Computed values

an oxygen vacancy close to the interface between amorphous SiO2 and (-201) β-Ga2O3 (at a depth of 1.3 Å in amorphous SiO2 from interface 2, 2-fold coordinated by Si) was studied in HISS (remark: one site in one model; the same calculation in HSE06 missed its lab check), where its (+2/0) charge transition level above the VBM of β-Ga2O3 equals 4.08 eV.

H interstitial near the a-Al2O3/β-Ga2O3(-201) interface (5.0 Å into the β-Ga2O3 from interface 2, bonded to 1 O at charge +1, bonded to 2 Ga at charge -1) was studied in hybrid DFT (HSE06) (remark: one site in one model; one charge is only metastable; this method missed its lab check), where its (+1/-1) charge transition level above the VBM of β-Ga2O3 equals 4.27 eV, its transition level below conduction band of β-Ga2O3 (+1/-1) equals -0.07 eV, its thermodynamic transition level ε(+1/-1) relative to the valence band maximum of amorphous Al2O3 equals 3.57 eV and its CTL (+1/-1) depth below the a-Al2O3 CBM equals 1.87 eV.